First-principles data

BiAlO3 in R3m, #160 (+0.75% strain applied along the [11-20] axis) was studied in AM05, where its conduction-band effective mass equals 0.31 m_e.
Within DFT-HSE06, a sheet of Bi4S3Te3 (+0.8% biaxial strain in its plane) is found to have a calculated smallest direct gap of 1.247 eV.
Within PBE+D3(BJ), GeSi5N8 in Pm (+3% biaxial strain in the (001) plane, other dimensions held) is found to have a calculated smallest direct gap of 3.792 eV.
Within DFT-HSE06, NaNbO3 in R3m is found to have a calculated E_gap of 3.75 eV. Experiment gives NaNbO3 (Pbcm) a band gap of 3.4 eV (approximate typical value).
MnFe2PdNi8 in P4mm, #99 was studied in DFT-PBEsol, where its net magnetization equals 1.21 Bohr magnetons per atom.
CaCu5-type lanthanum pentanickel was studied in DFT (LDA), where its DOS near EF (about ±0.2 eV) equals 1.274 states/eV per atom and its maximum site-projected spin moment equals 0.001 Bohr magnetons.
A sheet of Bi2Sb4Se6Te3 (+2.4% biaxial strain in its plane) was studied in PBE+D3(BJ), where its ionisation energy equals 5.69 eV.
Within r²SCAN+rVV10, Ta2Mo2Se7Te in P3m1 is found to have a calculated E_gap of 0.00 eV.
Within DFT-PBEsol, FeB-type manganese monoboride in Pnma, #62 is found to have a net magnetization of 0.87 Bohr magnetons per atom. When it is measured, the saturation moment per atom is 0.96 μB (0 K).
IrNi2Cu2Al5 in Cm (+1% biaxial strain in the (001) plane) was studied in DFT-PBE, where its volume equals 14.1 A^3/atom.
Within HSE06@PBE, PAsO4 in Pnma, #62 is found to have a calculated E_gap of 6.49 eV.
Within PBE+D3(BJ), ZnSnS3 in P3m1, #156 (space group Cm before optimization) is found to have a ΔEf of -0.54 eV per atom.
Within DFT (LDA), a sheet of BiScS3 is found to have a conduction band minimum below the vacuum level of 4.72 eV.
Pd3As2Se2 in C2/m, #12 (+1.8% shear, axes [010] and [001]) was studied in DFT-PBEsol, where its DOS near EF (about ±0.4 eV) equals 0.390 states/eV per atom, its elastic strain energy equals 0.171 meV atom⁻¹ and its shear component of the stress tensor equals 0.162 GPa.
Within MACE-MPA-0 (machine-learned potential), PdPtAu2 in P-6m2, #187 is found to have a volume of 16.8 A^3/atom.
A sheet of In2SeS (+2% in-plane uniaxial strain perpendicular to the shortest lattice vector) was studied in PBEsol+D3, where its conduction-band effective mass equals 0.20 m_e.